Computed values

Q: What does r2SCAN+U give for RbCoFe3O7 in P3, #143?
A: The largest atomic moment is 3.89 μB, the magnetisation is 0.00 T and the lead of parallel spins over the best other order is -324 meV per magnetic atom.

Task: estimate the DFT (PBE) result for ZrPd2Si2 in I4/mmm, #139 (no spin).
Answer: volume 16.1 Å³ per atom

Task: estimate the DFT (PBE) result for LaIrB in P4/nmm, #129.
Answer: net magnetic moment 0.00 μB per atom

Q: What does r2SCAN+U give for Rb7Mn8F23 in Amm2, #38?
A: The shear modulus is 29.2 GPa.